First-principles data

wurtzite GaN, point defect W_i, overall spin moment 1 μB when the defect charge is +3, 2 μB when it is +2, metastable arrangement when it is +2 by HISS (remark: such values missed their lab check) -> vertical optical emission energy, conduction band to defect, charge +3 before capture 0.98 eV, Franck-Condon photoionization energy for electron release from charge +2 2.53 eV, vertical emission energy for radiative hole capture at charge state +2 1.52 eV, E_opt (vertical), hole photoionization to the valence band from charge +3 3.08 eV
monoclinic HfO2, Zr_Hf–V_O, O site in a shell of 3 Hf, mean radius 2.08 Å, charge states +1 and 0 with net moments of 1 μB and 0 μB respectively, the 0 state being metastable by HISS (remark: the host also self-traps holes; such values missed their lab check) -> vertical emission energy for radiative hole capture at charge state 0 3.65 eV, E_opt (vertical), hole photoionization to the valence band from charge +1 5.78 eV
monoclinic ZrO2 (P21/c), Os on Zr's site, net spin 1 μB at charge -3 and 0 μB at charge -4, in a metastable form at charge -3 by DD-r2SCAN (remark: one charge is never the lowest (negative U); such values missed their lab check) -> vertical optical emission energy, conduction band to defect, charge -3 before capture 0.50 eV, Franck-Condon photoionization energy for electron release from charge -4 2.34 eV
4H-SiC (P63mc, #186), point defect N_i, net spin moment: 0 μB for charge +1, 1 μB for charge 0 by r²SCAN (remark: such energies were too low in their lab check) -> vertical optical emission energy, conduction band to defect, charge +1 before capture 1.60 eV, Franck-Condon photoionization energy for electron release from charge 0 2.42 eV, vertical emission energy for radiative hole capture at charge state 0 0.19 eV, E_opt (vertical), hole photoionization to the valence band from charge +1 1.01 eV
diamond cubic Si (Fd-3m, #227), Sb_Si–Se_Si, net spin moment: 0 μB for charge +1, 1 μB for charge 0 by DD-r2SCAN (remark: it has rearranged away from the named sites; such values missed their lab check) -> vertical optical emission energy, conduction band to defect, charge +1 before capture 0.14 eV, Franck-Condon photoionization energy for electron release from charge 0 0.24 eV, vertical emission energy for radiative hole capture at charge state 0 0.91 eV, E_opt (vertical), hole photoionization to the valence band from charge +1 1.00 eV
beta-Ga2O3 (C2/m), Hg on Ga's site, on the Ga site with 6 O neighbours at a mean 2.00 Å, net spin 1 μB at charge 0 and 0 μB at charge -1 by HSE (remark: the host also self-traps holes; such energies were too low in their lab check) -> vertical emission energy for radiative hole capture at charge state -1 0.71 eV, E_opt (vertical), hole photoionization to the valence band from charge 0 2.67 eV
beta-Si3N4 (P63/m), interstitial C, net spin 0 μB at charge +4 and 1 μB at charge +3 by HISS (remark: an unsure charge correction; such values missed their lab check) -> vertical optical emission energy, conduction band to defect, charge +4 before capture 4.83 eV, E_opt (vertical), hole photoionization to the valence band from charge +4 1.80 eV
alpha-Al2O3 (R-3c), Se on O's site, net spin 1 μB at charge +3 and 0 μB at charge +2, in a metastable form at charge +3 and +2 by DD-r2SCAN (remark: one charge is never the lowest (negative U); such values missed their lab check) -> vertical optical emission energy, conduction band to defect, charge +3 before capture 4.15 eV, Franck-Condon photoionization energy for electron release from charge +2 8.76 eV, vertical emission energy for radiative hole capture at charge state +2 1.39 eV, E_opt (vertical), hole photoionization to the valence band from charge +3 6.00 eV